Formula, Symmetry, Case, Theory, Remark, Result, measured
NiCuCoTi, F-43m, -, r2SCAN meta-GGA, "doubtful: a missing or small moment may come from starting with too little spin, or none", formation enthalpy 0.0 eV atom⁻¹, -
Ga3AlNP3, Pmm2, -, HSEsol, -, calculated electronic band gap 1.4 eV, -
TeAsI, P2_1/m, "+2.4% biaxial strain in the (100) plane, other dimensions held", HSE06+D3, -, calculated electronic band gap 1.3 eV, -
Sc4PtCo2Ga, R-3m, -, PET-OMat-S (machine-learned potential), -, shear modulus (VRH average) 44.84 GPa; Young's modulus (Voigt–Reuss–Hill average) 117.8 GPa; second-order elastic constant C11 174.1 GPa; second-order elastic constant C12 76.96 GPa; second-order elastic constant C13 66.04 GPa; second-order elastic constant C33 182.3 GPa, -
Mn2CoAl, F-43m, -0.75% biaxial strain in the (110) plane, r2SCAN meta-GGA, -, ρ_calc 6.371 g/cc; average distance from each atom to its closest neighbor 2.536 Å; minimum distance from Al to its nearest neighbors 2.534 Å; distance from Al to its farthest first-shell neighbor 2.566 Å; ε_zz (z normal to the (110) plane) 0.557 %, -
Mg3Zr4Al, P4/mmm, -, rVV10, -, formation enthalpy 0.0 eV atom⁻¹, -
lanthanum hexaboride, P4/mmm, on the lattice of PuB6, SevenNet-l3i5 (machine-learned potential), -, polycrystalline longitudinal elastic wave velocity v_l 8.096 km s⁻¹; polycrystalline shear wave velocity 4.302 km s⁻¹; Debye temperature (elastic) 666.2 K, "unstrained LaB6 (Pm-3m): Debye temperature = 468 K (from resistivity below 300 K, all phonon modes considered)"
Ag2KAsCl6, R-3, -, r2SCAN meta-GGA, -, effective mass of electrons 1.17 m_0, -